First-principles data

Q: What does GFN1-xTB (tight binding) give for GeSi₅N₈ in I-4, no. 82 (+3% biaxial strain in the (001) plane)?
A: The strain energy is 17.50 meV/atom and the average in-plane normal stress (+ tensile, − compressive) is 8.700 GPa.

Q: What does PET-OMAD-S (machine-learned potential) give for WMoO₆ in Fm-3m, no. 225 (-2.4% biaxial strain in the (001) plane)?
A: The strain energy is 33.17 meV/atom and the average in-plane normal stress (+ tensile, − compressive) is -17.20 GPa.

Q: What does LDA give for ZrSi5N8 in I-4 (-0.75% biaxial strain in the (001) plane)?
A: The strain energy is 0.977 meV/atom and the average in-plane normal stress (+ tensile, − compressive) is -1.940 GPa.

Q: What does PET-OMat-S (machine-learned potential) give for Ru5Rh in C2/m (+2.4% biaxial strain in the (001) plane)?
A: The strain energy is 30.13 meV/atom and the average in-plane normal stress (+ tensile, − compressive) is 13.75 GPa.

Task: estimate the PBE result for Si₃C in R3m, no. 160 (-3% uniaxial strain along [0001]) (remark: doubtful).
Answer: strain energy 10.95 meV/atom

Q: What does PBEsol give for Pb₂ZrTiO₆ in P4mm, no. 99 (-0.8% biaxial strain in the (001) plane)?
A: The strain energy is 0.853 meV/atom and the average in-plane normal stress (+ tensile, − compressive) is -1.249 GPa.

Task: estimate the PET-OMat-S (machine-learned potential) result for Ni9Ga3C in P4/mmm (+1.5% biaxial strain in the (001) plane, other dimensions held).
Answer: strain energy 6.224 meV/atom and average in-plane normal stress (+ tensile, − compressive) 5.718 GPa

Task: estimate the r2SCAN result for Cd₂STe in P-4m2, no. 115 (+1.5% biaxial strain in the (110) plane).
Answer: strain energy 1.737 meV/atom and average in-plane normal stress (+ tensile, − compressive) 0.618 GPa